{"compound": "hafnon (HfSiO4)", "system": "P incorporated on the Si sublattice paired with Y incorporated on the Hf sublattice, charge +1, spin 1/2, about Cs symmetry, nucleus: P with 4 O at 1.53 to 1.54 Å, part of the defect, 5.28 Å from the atom with the most spin", "method": "r2SCAN on HSE06 geometries", "remark": "the isotropic part lacks core polarization", "isotropic hfcc a(³¹P) [MHz]": -0.18, "dipolar ³¹P hyperfine coupling T (A∥ = A_iso + 2T) [MHz]": 0.11}